First-principles data

## reaction Ta(cyclo[CCHCHCHCH])(Cp)* → Ta(Cp)* + cyclo[CCHCHCHCH]* on N-terminated ε-TaN(10-11)
harmonic transition-state theory on r2SCAN+rVV10//rev-vdW-DF2 results
remark: the same calculation in rev-vdW-DF2 missed its lab check on barriers; an adsorbate's ring lies on the surface, and has nearly left its metal; a much lower path may exist
log10 of the forward rate constant in s⁻¹ (200 °C): -5.8
log10 of the forward rate constant in s⁻¹ (300 °C): -2.3
log10 of the forward rate constant in s⁻¹ (400 °C): 0.1

## elementary step SiH3CH3* → SiH2CH3* + H* on Mo3Si(110) (Si termination) with CH3 pre-adsorbed at 7.4 per nm², A = 1.35 nm²
harmonic transition-state theory on RPBE//rev-vdW-DF2 results
remark: the layer rearranges into a higher form than its reference, and a lower one may exist; the layer has a lower arrangement that the search missed; the reactant is unbound in this method, so this means little
log10 of the forward rate constant in s⁻¹ (200 °C): 10.7
log10 of the forward rate constant in s⁻¹ (300 °C): 11.2
log10 of the forward rate constant in s⁻¹ (400 °C): 11.5

## HfNBr3* → HfNBr2* + Br* on Hf/N-terminated HfN(100)
harmonic transition-state theory on rev-vdW-DF2 results
remark: this method missed its lab check on barriers
log10 of the forward rate constant in s⁻¹ (200 °C): 7.7
log10 of the forward rate constant in s⁻¹ (300 °C): 8.6
log10 of the forward rate constant in s⁻¹ (400 °C): 9.2
log10 of the backward rate constant in s⁻¹ (300 °C, per site at unit coverages): 10.5

## reaction MoH2Cp2* → MoH2(Cp)* + (Cp)* on Mo(110) precovered with 1.1 (Cp) per nm², A = 1.75 nm²
harmonic transition-state theory on RPBE//rev-vdW-DF2 results
remark: an adsorbate's ring lies on the surface, and has nearly left its metal; it may split as it lands; may be too fast, as any rise to the separated fragments isn't counted
log10 of the forward rate constant in s⁻¹ (200 °C): 11.8
log10 of the forward rate constant in s⁻¹ (300 °C): 12.0
log10 of the forward rate constant in s⁻¹ (400 °C): 12.2

## the reaction ZnF2* → ZnF* + F* on Pt(111)
harmonic transition-state theory on rev-vdW-DF2 results
remark: this method missed its lab check on barriers
log10 of the forward rate constant in s⁻¹ (200 °C): 9.2
log10 of the forward rate constant in s⁻¹ (300 °C): 9.7
log10 of the forward rate constant in s⁻¹ (400 °C): 10.1
log10 of the backward rate constant in s⁻¹ (300 °C, per site at unit coverages): 11.1
log10 of the reaction probability per collision from the gas (300 °C): 0.0

## the reaction HCOOH* → HCO* + OH* on Ru(0001) precovered with 2.9 CH2CHCH2 per nm², 1.02 nm² cell
harmonic transition-state theory on optB88-vdW//rev-vdW-DF2 results
remark: the same calculation in rev-vdW-DF2 missed its lab check on clean surfaces' barriers
log10 of the forward rate constant in s⁻¹ (200 °C): 11.1
log10 of the forward rate constant in s⁻¹ (300 °C): 11.3
log10 of the forward rate constant in s⁻¹ (400 °C): 11.5

## reaction Rh(EtCp)(cod)* → Rh(cod)* + (EtCp)* on Rh(211) precovered with 7.9 O per nm², 1.78 nm² cell, cod: 1,5-cyclooctadiene
harmonic transition-state theory on RPBE//rev-vdW-DF2 results
remark: may be too fast, as any rise to the separated fragments isn't counted; the reactant is unbound in this method, so this means little
log10 of the forward rate constant in s⁻¹ (200 °C): -2.6
log10 of the forward rate constant in s⁻¹ (300 °C): 0.1
log10 of the forward rate constant in s⁻¹ (400 °C): 2.0

## reaction Ti(N(CH3)2)3(Cp)* → Ti(N(CH3)2)2(Cp)* + N(CH3)2* on Si-terminated C54-TiSi2(111) precovered with 3.3 N(CH3)2 per nm², A = 1.82 nm²
harmonic transition-state theory on r2SCAN+rVV10//rev-vdW-DF2 results
remark: the same calculation in rev-vdW-DF2 missed its lab check on clean surfaces' barriers; may be too fast, as any rise to the separated fragments isn't counted
log10 of the forward rate constant in s⁻¹ (200 °C): -9.1
log10 of the forward rate constant in s⁻¹ (300 °C): -5.6
log10 of the forward rate constant in s⁻¹ (400 °C): -3.2
log10 of the reaction probability per collision from the gas (300 °C, if the layer doesn't block it): -17.9